According to rev-vdW-DF2, the reaction HN(CH3)2* → CH3NHCH2* + H* on Ru(10-11) has a C-H distance in the transition state (breaking bond) of 1.47 Å, a magnitude of the transition state's imaginary frequency (rigid slab) of 991 cm-1, a net Bader charge on the adsorbate in the transition state of -0.03 e and a zero-point correction to the forward barrier of -0.16 eV.
According to rev-vdW-DF2, the conversion of adsorbed CH<sub>3</sub>C and adsorbed oxygen into adsorbed CH<sub>2</sub>C and adsorbed OH on Mo(110) has a C-H distance in the transition state (breaking bond) of 1.56 Å, a H-O distance in the transition state (forming bond) of 1.21 Å, a magnitude of the transition state's imaginary frequency (rigid slab) of 1315 cm-1, a net Bader charge on the adsorbate in the transition state of -1.76 e and a zero-point correction to the forward barrier of -0.13 eV.